Calculated properties

GGA-PBEsol gives LaScIn$_{6}$ (space group P4/mmm, #123) a volume of 24 Å³/atom.
LDA predicts that Be$_{2}$PI (space group P3m1, #156) has a lowest optical phonon at the zone centre (negative if imaginary) of 68.73 cm⁻¹.